Crystal & Space group & System & Functional & Density of states within about 0.2 eV of the Fermi energy [states/eV per atom] \\
\hline
Hf$_{5}$C$_{4}$N(0 0 1) slab & I4/m & film thickness 9.2 Å & optPBE-vdW & 0.156 \\